Calculated properties

MgSc2Co (P4/mmm) | PBEsol (remark: without LO-TO splitting) | top optical phonon 250 cm⁻¹
C10H24N2NiO6 (C2, monoclinic), at 3 GPa | r2SCAN+rVV10 (remark: without LO-TO splitting) | top optical phonon 3605 cm⁻¹